compound & space group & theory & result \\
\hline
cubic Co$_2$CuTi & Fm$\bar{3}$m & r²SCAN & ρ 7.85 g cm⁻³; cohesive energy per atom 4.58 eV per atom; DOS at E$_F$ 0.566 per eV per atom \\
trigonal C$_3$Hf$_2$Tl$_2$Zr$_2$ & P$\bar{3}$m1 & r²SCAN & ρ 10.83 g cm⁻³; energy above the convex hull of competing phases 71 meV per atom; cohesive energy per atom 6.44 eV per atom; DOS at E$_F$ 0.49 per eV per atom \\